Calculated properties

tetragonal InCuAg4 (space group P4/mmm)
functional: DFT-r2SCAN
a-axis lattice constant: 3.010 Å
unit-cell parameter c: 11.40 Å

trigonal InSiTe3 (space group P-31m), Ga substitutional on Te, 1 out of 18
functional: r²SCAN+rVV10
a-axis lattice constant: 7.149 Å
unit-cell parameter c: 7.092 Å
average nearest-neighbor distance at the doped site: 2.430 Å
relative change in volume per atom: -0.443 %

monoclinic Mo8P5 (space group Pm)
functional: DFT-r2SCAN
a-axis lattice constant: 6.540 Å
unit-cell parameter b: 3.203 Å
unit-cell parameter c: 9.412 Å

Pt2InS3 (space group P-3m1), Cd substituting for In, 25% Cd
functional: DFT-r2SCAN
a-axis lattice constant: 7.211 Å
unit-cell parameter c: 5.172 Å
⟨dNN⟩ (dopant site, 6-fold coordination): 2.847 Å
relative change in volume per atom: -0.917 %

tetragonal NiRh2Sc (space group P4/mmm)
functional: DFT-r2SCAN
a-axis lattice constant: 3.912 Å
unit-cell parameter c: 3.665 Å

monoclinic Ru7MnSi4 (space group Cm), near configuration
functional: DFT-PBEsol
a-axis lattice constant: 10.43 Å
unit-cell parameter b: 7.961 Å
unit-cell parameter c: 9.041 Å
minimum Mn–Mn separation: 2.563 Å

InTaO4 (space group Cmmm)
functional: DFT-HSE06
a-axis lattice constant: 6.740 Å
unit-cell parameter b: 6.995 Å
unit-cell parameter c: 3.139 Å
mass density: 8.074 g/cm3
average nearest-neighbor distance: 2.000 Å
min. internuclear distance: 1.953 Å

trigonal ordered Mg0.125Zn0.875S (space group P3m1)
functional: DFT-r2SCAN
a-axis lattice constant: 7.662 Å
unit-cell parameter c: 6.272 Å

monoclinic Al2B4N5As (space group Cm), Si substitutional on Al (site 1 of 2), 1 out of 8
functional: DFT-r2SCAN
a-axis lattice constant: 15.01 Å
unit-cell parameter b: 2.880 Å
unit-cell parameter c: 4.999 Å
⟨dNN⟩ (dopant site, 4-fold coordination): 1.747 Å
relative change in volume per atom: -0.457 %

trigonal Zn2MgSe2Te (space group P3m1)
functional: DFT-r2SCAN
a-axis lattice constant: 4.177 Å
unit-cell parameter c: 20.58 Å

monoclinic Sn2Ge3Si7 (space group Pm)
functional: DFT-r2SCAN
a-axis lattice constant: 5.691 Å
unit-cell parameter b: 4.017 Å
unit-cell parameter c: 12.04 Å

magnesium aluminum oxide spinel (space group Fd-3m), In substitutional on Al, 1 out of 16
functional: DFT-r2SCAN
a-axis lattice constant: 8.140 Å
⟨dNN⟩ (dopant site, 6-fold coordination): 2.126 Å
relative change in volume per atom: 2.085 %

Ti2InN (space group P63/mmc), Pt substituting for Ti, 1 in 16
functional: DFT-r2SCAN
a-axis lattice constant: 3.085 Å
unit-cell parameter c: 14.07 Å
⟨dNN⟩ (dopant site, 3-fold coordination): 2.641 Å
relative change in volume per atom: 1.314 %

MAX-phase GaV2C, Al substitutional on Ga, 1 out of 8
functional: DFT-r2SCAN
a-axis lattice constant: 2.912 Å
unit-cell parameter c: 12.82 Å
⟨dNN⟩ (dopant site, 12-fold coordination): 2.807 Å
relative change in volume per atom: 0.028 %

monoclinic InCuY4 (space group P21/m), Sr substitutional on Y (12-fold site), 1 out of 16
functional: DFT-r2SCAN
a-axis lattice constant: 5.338 Å
unit-cell parameter b: 7.201 Å
unit-cell parameter c: 8.719 Å
⟨dNN⟩ (dopant site, 12-fold coordination): 3.520 Å
relative change in volume per atom: 1.793 %

tetragonal AlCu5Co (space group I4mm)
functional: DFT-r2SCAN
a-axis lattice constant: 2.590 Å
unit-cell parameter c: 24.70 Å
mass density: 8.093 g/cm3
average nearest-neighbor distance: 2.534 Å
min. internuclear distance: 2.508 Å

HfPTe (space group C2/m)
functional: DFT-r2SCAN
a-axis lattice constant: 6.741 Å
unit-cell parameter b: 13.13 Å
unit-cell parameter c: 3.658 Å

rhombohedral cadmium cyanamide (space group R-3m), Ga substitutional on Cd, 6.25% Ga doping
functional: DFT-r2SCAN
a-axis lattice constant: 3.529 Å
unit-cell parameter c: 14.51 Å
⟨dNN⟩ (dopant site, 6-fold coordination): 2.105 Å
relative change in volume per atom: -1.317 %

trigonal GaFe2Sr3O9 (space group P-3m1), Ni substitutional on Fe, 1 out of 6
functional: DFT-r2SCAN
a-axis lattice constant: 5.399 Å
unit-cell parameter c: 6.626 Å
⟨dNN⟩ (dopant site, 6-fold coordination): 1.917 Å
relative change in volume per atom: -0.637 %

TaAu4 (space group C2/m), Cr substituting for Ta, 1 in 6
functional: DFT-PBEsol
a-axis lattice constant: 9.077 Å
unit-cell parameter b: 4.090 Å
unit-cell parameter c: 6.426 Å
⟨dNN⟩ (dopant site, 12-fold coordination): 2.871 Å
relative change in volume per atom: -0.425 %

orthorhombic In6Mg2Sr (space group Immm)
functional: DFT-r2SCAN
a-axis lattice constant: 4.551 Å
unit-cell parameter b: 8.087 Å
unit-cell parameter c: 13.49 Å

trigonal ordered Sn0.375Ge0.3125Si0.3125 (space group P3m1)
functional: DFT-r2SCAN
a-axis lattice constant: 4.193 Å
unit-cell parameter c: 27.59 Å

tetragonal AgLa2Sr (space group P4mm), Ba substitutional on Sr, 1 out of 8
functional: DFT-r2SCAN
a-axis lattice constant: 3.848 Å
unit-cell parameter c: 9.574 Å
⟨dNN⟩ (dopant site, 13-fold coordination): 3.852 Å
relative change in volume per atom: 0.627 %

KNa2AsI6 (space group R3)
functional: DFT-r2SCAN
a-axis lattice constant: 7.969 Å
unit-cell parameter c: 21.80 Å